Computed values

Calculations on the band of the scissor of NH2 bonded to Hf and Si (mixed with the scissor of NH2 bonded to Si; 2 modes per cell) at the reacting site after the step N-H* + HfCl4 → N-HfCl3* + HCl on α-cristobalite SiO2(101) with 4.9 NH2 per nm² (1.6 nm² cell) with rev-vdW-DF2 (remark: not checked against measurements; one of several forms of this termination; the product may have lower forms) yield an infrared intensity (per cell, field normal to the surface) of 9.0 km/mol.